Calculated properties

According to r2SCAN meta-GGA, a substitutional sodium impurity at the manganese site in D019 Mn3Ge (1 of 18 replaced) has a lattice parameter along the a axis of 5.548 Å, a c of 4.458 Å, a ⟨d⟩ from the doped site to its 12 NNs of 2.820 Å and a volume change per atom of 5.610 %.
According to PET-MAD-S 1.6 (machine-learned potential), a neutral vacancy on the antimony sublattice (next to 10 Ti) in AuTi10Sb5 [C2, no. 5] (32-site supercell, all Δμ = 0 relative to the elemental phases) has a formation energy of 4.06 eV.
According to vdW-DF, a substitutional silver impurity at the nickel site in InCuNi4 [F-43m, no. 216] (1 of 16 replaced) (remark: not the ground state; doubtful: it includes the strain energy of another functional's geometry) has a substitution energy of 1.08 eV.
According to r2SCAN meta-GGA, the (100) face of TaAsO5 [P4/n, no. 85] (13.3 Å thin film) has an electron affinity (EA) of 5.04 eV.